First-principles data

[r2SCAN+D3(BJ)] Sb (Pm-3m): average Fermi velocity = 16.73 10⁵ m/s
[MACE-MPA-0 (machine-learned potential)] CdZn3Sn2O8 (Imm2) (remark: without LO-TO splitting): highest phonon wavenumber at q = 0 (without LO–TO splitting) = 641 cm⁻¹
[HSE06] Bi2Sb2SeS3Te2, sheet: calculated electronic band gap = 1.55 eV
[SCAN] TaPb2CGe2 (P3m1), 0.5 GPa: electronic density of states near the Fermi level (within about 0.2 eV) = 0.424 states/eV per atom